amorphous InGaZnO_x (In/Ga/Zn molar ratio 2/3/1), O atom (bonded to 2 In and 1 Ga; 3.05 Å from the defect) at interstitial H (charge -1; as H on metal; nearest metals In at 1.8 Å, In at 2.1 Å, Ga at 2.7 Å, Ga at 2.8 Å and In at 3.2 Å) by LAK on r2SCAN geometries (remark: such values missed their lab check; a learned potential made the glass; the structure isn't a minimum in HSE06; usually not the lowest form at this charge; includes a lasting rearrangement of the glass; the sign means little, as η is near 1) -> quadrupole coupling C_Q of ¹⁷O -3.28 MHz
amorphous InGaZnO_x (In/Ga/Zn molar ratio 2/1/3), O atom (bonded to 2 In, 1 Ga and 1 Zn; 2.45 Å from the defect) at an O vacancy holding one H (charge -1; as H on metal; the missing O was bonded to 2 In, 1 Ga and 1 Zn; nearest metals In at 1.8 Å, In at 2.2 Å, Ga at 2.4 Å, Zn at 2.8 Å and Zn at 3.4 Å) by HSE06 on r2SCAN geometries (remark: such values missed their lab check; a learned potential made the glass; it may ionize in a larger cell; metals trap two of the electrons, and in HSE06 such forms are almost never as stable as charge +1; includes a lasting rearrangement of the glass; the sign means little, as η is near 1) -> quadrupole coupling C_Q of ¹⁷O -1.69 MHz
InGaZnO4 in a low-density amorphous state at 5.53 g/cm³, O atom (bonded to 1 In, 1 Ga and 2 Zn; 3.74 Å from the defect) at an O vacancy with one H 2.7 Å away (charge -1; as H on metal; the missing O was bonded to 1 Ga and 2 Zn; the metals nearest to the vacant site are Ga at 1.4 Å, Zn at 1.8 Å, Ga at 2.9 Å, Zn at 3.4 Å and Ga at 3.7 Å) by HSE06 on r2SCAN geometries (remark: such values missed their lab check; a learned potential made the glass; metals trap two of the electrons, and in HSE06 such forms are almost never as stable as charge +1) -> quadrupole coupling C_Q of ¹⁷O 2.95 MHz
amorphous InGaZnO_x (In/Ga/Zn molar ratio 3/2/1), O atom (bonded to 3 In and 1 Zn; 3.59 Å from the defect) at an O vacancy (charge +2; the missing O was bonded to 1 Ga and 3 Zn; nearest metals Zn at 2.4 Å, Zn at 2.5 Å, Zn at 2.6 Å, Ga at 2.7 Å and In at 3.1 Å) by r2SCAN meta-GGA (remark: such values missed their lab check; a learned potential made the glass) -> quadrupole coupling C_Q of ¹⁷O 2.20 MHz, field-gradient asymmetry η 0.85
amorphous InGaZnO_x (In/Ga/Zn molar ratio 1/4/1), O atom (bonded to 2 Ga and 1 Zn; 3.78 Å from the defect) at interstitial H (charge -1; as H on metal; nearest metals In at 1.9 Å, In at 2.1 Å, Ga at 2.8 Å, In at 3.0 Å and Ga at 3.0 Å) by HSE06 on r2SCAN geometries (remark: such values missed their lab check; a learned potential made the glass; usually not the lowest form at this charge) -> quadrupole coupling C_Q of ¹⁷O 4.18 MHz
amorphous oxide of In and Ga in the atomic ratio 3:1, O atom (bonded to 3 In and 1 Ga; 2.44 Å from the defect) at an O vacancy holding two H (charge 0; as two H on metals; the missing O was bonded to 3 In and 1 Ga; nearest metals Ga at 2.1 Å, In at 2.2 Å, In at 2.2 Å, In at 2.3 Å and In at 3.6 Å) by LAK on r2SCAN geometries (remark: such values missed their lab check; a learned potential made the glass) -> quadrupole coupling C_Q of ¹⁷O 1.99 MHz
amorphous oxide of In and Ga in the atomic ratio 1:2, O atom (bonded to 2 In and 1 Ga at 1.89 to 2.02 Å), defect-free quenched configuration #5 by r2SCAN with semicore states (remark: such values missed their lab check; a learned potential made the glass) -> quadrupole coupling C_Q of ¹⁷O 6.05 MHz
amorphous oxide of In and Zn in the atomic ratio 1:3, O atom (bonded to 1 In and 3 Zn; 2.53 Å from the defect) at interstitial H (charge -1; as H on metal; nearest metals Zn at 1.6 Å, Zn at 1.7 Å, Zn at 2.0 Å, Zn at 2.6 Å and Zn at 3.4 Å) by LAK on r2SCAN geometries (remark: such values missed their lab check; a learned potential made the glass; usually not the lowest form at this charge) -> quadrupole coupling C_Q of ¹⁷O -0.73 MHz
amorphous oxide of In and Ga in the atomic ratio 1:1, O atom (bonded to 3 In and 1 Ga at 1.89 to 2.49 Å), defect-free quenched configuration #7 by r2SCAN with semicore states (remark: such values missed their lab check; a learned potential made the glass) -> quadrupole coupling C_Q of ¹⁷O -2.27 MHz
amorphous oxide of In and Ga in the atomic ratio 2:1, O atom (bonded to 2 In and 1 Ga at 1.87 to 2.13 Å), defect-free quenched configuration #6 by r2SCAN with semicore states (remark: such values missed their lab check; a learned potential made the glass) -> quadrupole coupling C_Q of ¹⁷O 4.90 MHz
amorphous oxide of In and Zn in the atomic ratio 2:1, O atom (bonded to 2 In and 2 Zn; 1.74 Å from the defect) at interstitial H (charge +1; as a hydroxyl; nearest metals Zn at 2.3 Å, In at 2.6 Å, In at 2.7 Å, In at 2.7 Å and In at 2.8 Å) by r2SCAN meta-GGA (remark: such values missed their lab check; a learned potential made the glass; the structure isn't a minimum in HSE06) -> quadrupole coupling C_Q of ¹⁷O -3.21 MHz, field-gradient asymmetry η 0.66
amorphous InGaZnO_x (In/Ga/Zn molar ratio 3/1/1), O atom (bonded to 4 In; 2.86 Å from the defect) at interstitial H (charge -1; as a hydroxyl; nearest metals Ga at 2.4 Å, Zn at 2.5 Å, In at 2.6 Å, In at 2.8 Å and In at 2.9 Å) by HSE06 on r2SCAN geometries (remark: such values missed their lab check; a learned potential made the glass; it may ionize in a larger cell; metals trap two of the electrons, and in HSE06 such forms are almost never as stable as charge +1; includes a lasting rearrangement of the glass; the sign means little, as η is near 1) -> quadrupole coupling C_Q of ¹⁷O 2.87 MHz
a-Ga2O3, O atom (bonded to 4 Ga at 1.91 to 2.11 Å), defect-free quenched configuration #7 by r2SCAN with semicore states (remark: such values missed their lab check; a learned potential made the glass) -> quadrupole coupling C_Q of ¹⁷O 2.15 MHz
amorphous oxide of Ga and Zn in the atomic ratio 5:1, O atom (bonded to 2 Ga and 1 Zn at 1.83 to 2.04 Å), defect-free quenched configuration #6 by r2SCAN with semicore states (remark: such values missed their lab check; a learned potential made the glass) -> quadrupole coupling C_Q of ¹⁷O 5.79 MHz
amorphous InGaZnO_x (In/Ga/Zn molar ratio 1/1/2), O atom (bonded to 1 In and 3 Zn; 3.10 Å from the defect) at an O vacancy (charge +2; the missing O was bonded to 2 In and 2 Zn; nearest metals Zn at 2.3 Å, In at 2.3 Å, In at 2.4 Å, Zn at 2.9 Å and Zn at 3.2 Å) by HSE06 on r2SCAN geometries (remark: such values missed their lab check; a learned potential made the glass; includes a lasting rearrangement of the glass) -> quadrupole coupling C_Q of ¹⁷O 2.89 MHz
amorphous InGaZnO_x (In/Ga/Zn molar ratio 1/3/6), O atom (bonded to 1 In and 2 Ga at 1.83 to 2.31 Å), defect-free quenched configuration #8 by LAK on r2SCAN geometries (remark: such values missed their lab check; a learned potential made the glass) -> quadrupole coupling C_Q of ¹⁷O 5.02 MHz
amorphous oxide of In and Zn in the atomic ratio 1:5, O atom (bonded to 4 Zn at 1.90 to 2.06 Å), defect-free quenched configuration #6 by LAK on r2SCAN geometries (remark: such values missed their lab check; a learned potential made the glass) -> quadrupole coupling C_Q of ¹⁷O -2.58 MHz
amorphous InGaZnO_x (In/Ga/Zn molar ratio 4/1/1), O atom (bonded to 3 In; 2.91 Å from the defect) at an O vacancy holding one H (charge +1; as H on metal; the missing O was bonded to 4 In; nearest metals In at 2.1 Å, In at 2.2 Å, In at 2.3 Å, In at 2.8 Å and In at 3.8 Å) by LAK on r2SCAN geometries (remark: such values missed their lab check; a learned potential made the glass) -> quadrupole coupling C_Q of ¹⁷O 4.42 MHz
amorphous InGaZnO_x (In/Ga/Zn molar ratio 5/1/6), O atom (bonded to 3 In and 1 Zn; 2.92 Å from the defect) at an O vacancy holding one H (charge +1; as H on metal; the missing O was bonded to 3 In and 1 Zn; nearest metals Zn at 2.0 Å, In at 2.3 Å, In at 2.4 Å, In at 2.8 Å and In at 2.8 Å) by r2SCAN meta-GGA (remark: such values missed their lab check; a learned potential made the glass) -> quadrupole coupling C_Q of ¹⁷O -2.34 MHz, field-gradient asymmetry η 0.80
amorphous oxide of In and Zn in the atomic ratio 1:1, O atom (bonded to 3 In and 1 Zn; 2.62 Å from the defect) at an O vacancy with one H 2.0 Å away (charge -1; as H on metal; the missing O was bonded to 3 In and 1 Zn; the metals nearest to the vacant site are Zn at 1.5 Å, In at 2.0 Å, In at 2.3 Å, In at 2.8 Å and In at 3.0 Å) by LAK on r2SCAN geometries (remark: such values missed their lab check; a learned potential made the glass; it may ionize in a larger cell; metals trap two of the electrons, and in HSE06 such forms are almost never as stable as charge +1) -> quadrupole coupling C_Q of ¹⁷O -2.15 MHz
amorphous oxide of In and Ga in the atomic ratio 1:5, O atom (bonded to 4 Ga; to 3 Ga without the defect; 2.81 Å from the defect) at an O vacancy holding one H (charge +1; as H on metal; the missing O was bonded to 1 In and 2 Ga; nearest metals Ga at 1.7 Å, Ga at 1.8 Å, In at 2.6 Å, Ga at 3.3 Å and In at 3.7 Å) by LAK on r2SCAN geometries (remark: such values missed their lab check; a learned potential made the glass) -> quadrupole coupling C_Q of ¹⁷O -1.89 MHz
amorphous oxide of Ga and Zn in the atomic ratio 1:1, O atom (bonded to 2 Ga and 1 Zn; 2.96 Å from the defect) at an O vacancy (charge 0; the missing O was bonded to 2 Ga and 1 Zn; nearest metals Zn at 1.4 Å, Ga at 1.7 Å, Ga at 3.0 Å, Ga at 3.1 Å and Ga at 3.4 Å) by HSE06 on r2SCAN geometries (remark: such values missed their lab check; a learned potential made the glass) -> quadrupole coupling C_Q of ¹⁷O 5.98 MHz
amorphous oxide of Ga and Zn in the atomic ratio 1:2, O atom (bonded to 1 Ga and 3 Zn; 2.73 Å from the defect) at interstitial H (charge +1; as a hydroxyl; nearest metals Zn at 2.3 Å, Zn at 2.4 Å, Ga at 2.5 Å, Zn at 2.8 Å and Zn at 3.0 Å) by HSE06 on r2SCAN geometries (remark: such values missed their lab check; a learned potential made the glass) -> quadrupole coupling C_Q of ¹⁷O -3.24 MHz
amorphous oxide of Ga and Zn in the atomic ratio 1:5, O atom (bonded to 1 Ga and 3 Zn; 3.41 Å from the defect) at an O vacancy (charge 0; the missing O was bonded to 2 Ga and 1 Zn; nearest metals Ga at 1.6 Å, Ga at 1.8 Å, Zn at 2.5 Å, Zn at 3.0 Å and Zn at 3.4 Å) by HSE06 on r2SCAN geometries (remark: such values missed their lab check; a learned potential made the glass) -> quadrupole coupling C_Q of ¹⁷O 2.94 MHz
amorphous Ga-Zn oxide (Ga:Zn = 2:1), O atom (bonded to 2 Ga and 1 Zn; 3.43 Å from the defect) at an O vacancy with two H 3.4 and 5.8 Å away (charge +2; as one H on metal and a hydroxyl; the missing O was bonded to 2 Ga and 1 Zn; the metals nearest to the vacant site are Ga at 1.7 Å, Ga at 2.0 Å, Zn at 2.2 Å, Ga at 3.3 Å and Zn at 3.4 Å) by r2SCAN meta-GGA (remark: such values missed their lab check; a learned potential made the glass; includes a lasting rearrangement of the glass) -> quadrupole coupling C_Q of ¹⁷O 5.60 MHz, field-gradient asymmetry η 0.44
amorphous InGaZnO_x (In/Ga/Zn molar ratio 1/1/4), O atom (bonded to 1 Ga and 2 Zn; 1.90 Å from the defect) at interstitial H (charge -1; as a hydroxyl; nearest metals Ga at 2.5 Å, Zn at 2.6 Å, Zn at 2.6 Å, Zn at 2.9 Å and Ga at 2.9 Å) by LAK on r2SCAN geometries (remark: such values missed their lab check; a learned potential made the glass; it may ionize in a larger cell; metals trap two of the electrons, and in HSE06 such forms are almost never as stable as charge +1) -> quadrupole coupling C_Q of ¹⁷O 2.90 MHz
amorphous InGaZnO_x (In/Ga/Zn molar ratio 3/1/2), O atom (bonded to 3 In and 1 Ga; 3.62 Å from the defect) at interstitial H (charge +1; as a hydroxyl; nearest metals Ga at 2.3 Å, In at 2.7 Å, In at 2.7 Å, In at 2.9 Å and In at 2.9 Å) by HSE06 on r2SCAN geometries (remark: such values missed their lab check; a learned potential made the glass; includes a lasting rearrangement of the glass) -> quadrupole coupling C_Q of ¹⁷O 1.77 MHz
amorphous InGaZnO_x (In/Ga/Zn molar ratio 5/1/3), O atom (of a hydroxyl; neighbours Zn at 2.02 Å (which has 5 O), In at 2.17 Å (5 O), In at 2.54 Å (6 O); H at 1.007 Å; 1.01 Å from the defect) at interstitial H (charge -1; as a hydroxyl; nearest metals Zn at 2.3 Å, In at 2.6 Å, Ga at 2.8 Å, In at 2.9 Å and Zn at 3.0 Å) by r2SCAN meta-GGA (remark: such values missed their lab check; a learned potential made the glass; it may ionize in a larger cell; metals trap two of the electrons, and in HSE06 such forms are almost never as stable as charge +1) -> quadrupole coupling C_Q of ¹⁷O -3.83 MHz, field-gradient asymmetry η 0.41
amorphous In-Ga-Zn oxide (In:Ga:Zn = 2:1:2), O atom (bonded to 3 In and 1 Ga; 2.81 Å from the defect) at an O vacancy (charge 0; the missing O was bonded to 2 In, 1 Ga and 1 Zn; nearest metals Zn at 1.5 Å, Ga at 1.6 Å, In at 2.7 Å, In at 2.7 Å and Zn at 3.2 Å) by HSE06 on r2SCAN geometries (remark: such values missed their lab check; a learned potential made the glass) -> quadrupole coupling C_Q of ¹⁷O -1.15 MHz
amorphous InGaZnO_x (In/Ga/Zn molar ratio 1/3/2), O atom (bonded to 1 In and 2 Ga; to 1 In, 2 Ga and 1 Zn without the defect; 2.48 Å from the defect) at an O vacancy holding one H (charge -1; as H on metal; the missing O was bonded to 2 Ga and 2 Zn; nearest metals Ga at 1.8 Å, Zn at 2.2 Å, Ga at 2.4 Å, Zn at 3.3 Å and Ga at 3.6 Å) by HSE06 on r2SCAN geometries (remark: such values missed their lab check; a learned potential made the glass; metals trap two of the electrons, and in HSE06 such forms are almost never as stable as charge +1) -> quadrupole coupling C_Q of ¹⁷O 5.08 MHz
amorphous oxide of In and Zn in the atomic ratio 5:1, O atom (bonded to 3 In and 1 Zn; 3.28 Å from the defect) at interstitial H (charge -1; as a hydroxyl; nearest metals Zn at 2.3 Å, Zn at 2.6 Å, In at 2.7 Å, In at 2.7 Å and In at 3.0 Å) by HSE06 on r2SCAN geometries (remark: such values missed their lab check; a learned potential made the glass; it may ionize in a larger cell; metals trap two of the electrons, and in HSE06 such forms are almost never as stable as charge +1; includes a lasting rearrangement of the glass; the sign means little, as η is near 1) -> quadrupole coupling C_Q of ¹⁷O 1.36 MHz